TiNb5Ta2C6 [Amm2] | MS0 (remark: doubtful: it includes the strain energy of another functional's geometry) | energy relative to the composition-weighted average of Ti3TaC3 and Nb3TaC3 in their Cmcm forms: -5.426 meV atom⁻¹